PBE gives K2TaBiO6 (space group P4/mmm, tetragonal) a density of 6.588 g/cm³, a mean distance to the nearest neighbour of 2.205 Å, a lattice constant a of 4.136 Å, a lattice constant c of 8.310 Å and a mean distance from the Bi site to its 6 nearest neighbours of 2.108 Å.

r²SCAN predicts that NaCuI2 (space group R-3m, rhombohedral) has a density of 5.060 g/cm³, a mean distance to the nearest neighbour of 2.974 Å, a lattice constant a of 4.248 Å, a lattice constant c of 21.45 Å and a mean distance from the I site to its 6 nearest neighbours of 3.040 Å.